Computed values

Task: estimate the r2SCAN+rVV10 result for Bi₂Br₉Cs₃ perovskite.
Answer: elastic shear modulus 8 GPa and E 21 GPa

Task: estimate the r2SCAN+U result for Sr2CoTaO6 (space group Fm-3m).
Answer: elastic shear modulus 121 GPa and E 300 GPa

Task: estimate the DFT (r2SCAN) result for YCrB4 (space group Cmmm) (no spin).
Answer: elastic shear modulus 212 GPa and E 481 GPa

Q: What does DFT (r2SCAN) give for trigonal Br₃InK (space group P3̄)?
A: The elastic shear modulus is 7 GPa and the E is 18 GPa.

Task: estimate the DFT (r2SCAN) result for orthorhombic GdOsRe (space group Cmcm).
Answer: elastic shear modulus 51.3 GPa and E 142 GPa

Task: estimate the DFT (r2SCAN) result for VSiAs (space group P4/nmm).
Answer: elastic shear modulus 123 GPa and E 293 GPa

Q: What does DFT (r2SCAN) give for tetragonal LaLiSi (space group I4₁md)?
A: The elastic shear modulus is 22 GPa and the E is 59 GPa.

Task: estimate the r2SCAN+rVV10 result for Na2LiBe3As3 (space group P3m1).
Answer: elastic shear modulus 36 GPa and E 86 GPa

Task: estimate the DFT (r2SCAN) result for tetragonal CrPReW (space group I4̄2m).
Answer: elastic shear modulus 116 GPa and E 303 GPa

Task: estimate the DFT (r2SCAN) result for orthorhombic MnSiTa (space group Pnma).
Answer: elastic shear modulus 131 GPa and E 326 GPa

Task: estimate the r2SCAN+U result for Cu3Fe5O12 (space group Im-3).
Answer: elastic shear modulus 68 GPa and E 182 GPa

Task: estimate the DFT-PBE result for Hf2TiVMo2 (space group P2221).
Answer: elastic shear modulus 35 GPa and E 97 GPa